Calculated properties

1. the reaction CH3CCHCCH* → CH2CCHCCH* + H* on Al/Ir-terminated IrAl(110): rev-vdW-DF2 (remark: not checked against measurements) reaction energy (each species adsorbed separately) 0.08 eV
2. gas-phase ligand-exchange reaction SnCl4 + SiH3N(CH3)2 → Sn(N(CH3)2)Cl3 + SiH3Cl: PW6B95-D3(BJ)//ωB97X-D3(BJ) (remark: not checked against measurements) reaction enthalpy at 298 K 23.0 kJ/mol